Simulation summary

According to r²SCAN+rVV10, zinc blende Al0.75Sc0.25N co-doped with 8.33% Zn and 8.33% Si on the cation sites (zero pressure, one Al28Sc12Si4Zn4N48 SQS) has an average AIM (Bader) charge of Al of 2.48 e, an average AIM (Bader) charge of Sc of 1.86 e, an average AIM (Bader) charge of Zn of 1.06 e, an average AIM (Bader) charge of Si of 3.12 e and an average AIM (Bader) charge of N of -2.26 e.